When the band of the bend of CH bonded to two C and Hf (mixed with the C-C stretch of CH bonded to two C and Hf; the 3rd highest in wavenumber of 5 such; 2 modes per cell) at the reacting site before the step O-Hf(C5H5)(NMe2)2* → O-HfH(C5H5)(NMe2)* + MeN=CH2 (earlier: HfCp(NMe2)3 binds at O-H and loses NMe2 as HNMe2) on Q³ α-cristobalite SiO2(101) surface (4.9 SiOH nm⁻²) (cell area 1.6 nm²) is calculated with r2SCAN+rVV10, the weight of the assigned motion in the band is 57 %.